We ran r2SCAN on Sn2BiNbO6 in Amm2 and found that its density is 6.363 g/cm³, its mean distance to the nearest neighbour is 2.028 Å, its lattice constant a is 7.948 Å, its lattice constant b is 6.628 Å, its lattice constant c is 6.294 Å and its mean distance from the Sn site to its 5 nearest neighbours is 2.518 Å. When WMoSe2Te2 in P21/m (+1.5% uniaxial strain along [100]) is calculated with PBE+D3(BJ), the lattice constant a is 6.352 Å, the lattice constant b is 3.288 Å, the lattice constant c is 13.19 Å, the density is 8.471 g/cm³, the mean distance to the nearest neighbour is 2.611 Å and the shortest distance from Se to its first shell of neighbours is 2.500 Å. We ran PBEsol on cubic perovskite BiAlO3 in Pm-3m (at 4 GPa) and found that its lattice constant a is 3.731 Å, its density is 9.082 g/cm³, its mean distance to the nearest neighbour is 2.020 Å, its shortest distance from Bi to its first shell of neighbours is 2.638 Å, its longest distance from Bi to its first shell of neighbours is 2.638 Å and its change in volume is -1.855 %. Experimentally, BiAlO3 (perovskite, R3c) at ambient pressure has a density of 8.201 g/cm³ (from unit-cell volume). When HfO2 in Pca21 (-1.6% uniaxial strain along [010]) is calculated with HSE06@PBE, the calculated band gap is 6.3 eV. Experimentally, unstrained HfO2 (amorphous) has a band gap of 5.7 eV (electron energy loss spectroscopy). We ran LDA on GeBiSbS4 in R3m and found that its formation energy is -0.3 eV per atom. When In3Ga3N4As2 in P3m1 is calculated with PBE+D3, the density of states within about 0.4 eV of the Fermi level is 0.156 states/eV per atom. When GaSbO4 in P3121 (on the lattice of GaAsO4) is calculated with PBE, the mean electron effective mass is 0.35 electron masses. We ran PBE on Ge3C in P63mc and found that its elastic constant C33 is 210.0 GPa, its elastic constant C44 is 49.80 GPa, its Poisson's ratio (Hill average) is 0.250, its Vickers hardness (empirical estimate) is 7.642 GPa, its longitudinal speed of sound in a polycrystal is 5.330 km/s and its transverse speed of sound in a polycrystal is 3.078 km/s. When GeBi4Te7 in P-3m1 is calculated with rev-vdW-DF2, the volume is 33 Å³ per atom. We ran SevenNet-0 (machine-learned potential) on Mg5Zn2O7 in I4/mmm and found that its formation energy is -2.3 eV per atom. We ran GFN1-xTB (tight binding) on ordered Ge0.75Si0.25 in R-3m and found that its volume is 24 Å³ per atom. We ran PBEsol on Sc3Si6N11 in P4bm (on the lattice of Y3Si6N11) and found that its calculated band gap is 2.4 eV.